According to rev-vdW-DF2, the band of the rock of CH3 bonded to N (the 3rd highest in wavenumber of 3 such; 2 modes per cell) at the reacting site before the step O-Hf(C5H5)(NMe2)(OH)* + H2O → O-Hf(C5H5)(OH)2* + HNMe2 (earlier: HfCp(NMe2)3 binds at O-H and loses NMe2 as HNMe2, then H2O replaces the grafted group's NMe2 with OH, releasing HNMe2) on α-cristobalite SiO2(101) with 4.9 single silanols per nm² (1.6 nm² cell) (remark: not checked against measurements) has an infrared intensity per cell for polarization perpendicular to the surface of 0.2 km/mol.